First-principles data

single F atom inserted into amorphous Ta50Si20N30, in one cell, at the highest saddle of the easiest endless path, with nearby atoms Ta 2.11, Ta 2.17, N 2.31, N 2.37, Ta 2.40, Ta 2.48, Ta 2.65 Å away by DFT (r2SCAN) (remark: a learned potential made the glass; no mode is imaginary here, as the unstable one also moves the host) => vibrational frequency ν_min of F (lowest of 3 modes, fixed host) 178 1/cm, rigid-host ν_vib(F) for the middle of the three modes 335 1/cm, highest of the three normal-mode frequencies of fluorine in a rigid host 455 1/cm
amorphous mixed oxide of indium, gallium and zinc in the atomic proportions 1:3:2, O atom (bonded to 3 Ga; 3.68 Å from the defect) at an O vacancy with one H 3.9 Å away (charge -1; as H on metal; the missing O was bonded to 2 Ga and 1 Zn; the metals nearest to the vacant site are Zn at 1.2 Å, Ga at 1.8 Å, Ga at 2.2 Å, Zn at 3.1 Å and Zn at 3.6 Å) by DFT (r2SCAN) (remark: not checked against measurements; a learned potential made the glass; metals trap two of the electrons, and in HSE06 such forms are almost never as stable as charge +1; includes a lasting rearrangement of the glass; without the cell's charged background, about 0.2 eV higher per unit of positive charge; with the core hole its sign may differ) => O 1s binding energy shift in the initial-state approximation, relative to the O mean in the pristine film 0.13 eV, ΔE_B(O 1s, initial state) with respect to the same site in the defect-free cell 0.19 eV
polar orthorhombic (Pca21) ZrO2 with uncompensated vacancies on 1.56% of the O sites, (001) film at +2% biaxial strain, Zr32O63 cell, lowest unconstrained path found for polarization reversal in 32 formula units by HSE06 on r2SCAN+rVV10 geometries => calculated bandgap (at the transition state) 2.24 eV
ferroelectric o-phase (Pca21) Hf0.5Zr0.5O2 (001) layer between two grounded Ti-terminated TiN (111) contacts, 8 cation planes thick, ordered alloy, rock-salt TiN strained to fit the film, single domain, polarization counted from cubic fluorite, with Si in place of all the outermost cations at its top interface, at the bottom electrode by r2SCAN+rVV10 (remark: this method missed its lab check; an interface reacted; includes any change in the interface's bonding) => n-type SBH difference between polarization states (away from minus toward the electrode) 0.51 eV, effective screening length λ 0.052 Å